Formula; Symmetry; Case; Functional; Result
Co3Se4; C2/m; -; r2SCAN+SOC; "magnetic anisotropy constant K 0.19 MJ/m³; magnetic anisotropy energy (MAE) 0.14 meV per magnetic atom"
monoclinic La2IrCu; P2_1/m; iridium-193 Mössbauer spectra; r2SCAN; "Ir Mössbauer ΔE_Q 2.17 mm/s; V_zz at the Ir nucleus 14.1 ×10²¹ V/m²; asymmetry parameter of the electric field gradient at Ir 0.12"
tetragonal Ti2CrAl; P4/mmm; -; r2SCAN; mean spins by Hirshfeld partitioning (Cr) 1.05 μB
orthorhombic Mn2Pd6Au; Fmmm; -; r2SCAN+SOC; "μ_orb of Mn (spins ∥ a) 0.018 μB; Mn orbital moment for magnetization along the b axis 0.013 μB"